First-principles data

180° ferroelectric domain wall lying in the (31-40) plane of wurtzite MgS, stepped IDB* (a kink each 3½ cells), propagating through movement of those kinks by HSE06 on r2SCAN+rVV10 geometries (remark: not checked against measurements; small changes of the gap are unreliable) => computed band gap (of a single domain, on the supercell's k-mesh) 4.5 eV, computed band gap (with the walls, on the supercell's k-mesh) 4.5 eV, valence band edge relative to a single domain's 0.06 eV, conduction band edge relative to a single domain's 0.01 eV
reaction SnF2(NH2)(g) + e⁻ → SnF(NH2)⁺(g) + F⁻(g) + e⁻ by r2SCAN-D4//ωB97X-D3(BJ) (remark: not checked against measurements) => thermochemical threshold energy at 0 K 8.84 eV
gas-phase ligand-exchange reaction NiCl2 + Si2H6 → NiHCl + SiH3SiH2Cl by PW6B95-D3(BJ)//ωB97X-D3(BJ) (remark: not checked against measurements; the saddle lies below the separated products) => activation enthalpy at 298 K (from separated reactants, triplet path) 25.6 kJ/mol
amorphous Ga-Zn oxide (Ga:Zn = 1:5), Zn atom (neighbours O at 1.89, 1.90 and 2.00 Å; nearest metal Zn at 2.65 Å; 1.94 Å from the defect) at an O vacancy (charge +1; the missing O was bonded to 4 Zn; nearest metals Zn at 1.8 Å, Zn at 1.9 Å, Zn at 2.0 Å, Zn at 2.4 Å and Zn at 3.1 Å) by HSE06 on r2SCAN geometries (remark: a learned potential made the glass; this form is never the stable one in HSE06) => net s spin on the atom (in its PAW sphere) 0.047 electrons, net p spin on the atom (in its PAW sphere) 0.059 electrons, net d spin on the atom (in its PAW sphere) 0.014 electrons